Simulation summary

Within GGA-PBEsol, monoclinic ordered Cs1.5Rb0.5AuP (Pm, monoclinic) is found to have a volume of 33 Å³/atom.